r²SCAN run on MnPtZn2 (space group Pmmn) finished: cell volume per atom = 14.2 Å3/atom
r²SCAN+U run on CaMg4O2(AsO4)2 (space group P-1), NM calculation finished: bulk modulus B = 62 GPa
HSE run on CdPt3O6 (space group Cmmm) finished: calculated lowest direct bandgap = 1.24 eV, volumetric mass density = 11.39 g/cm^3, energy above the lowest-energy combination of other phases = -49 meV per atom
strained cells' levels (r²SCAN, without spin-orbit coupling) run on MgIn2GeN4 (space group I-42m) finished: hole deformation potential = 1.6 eV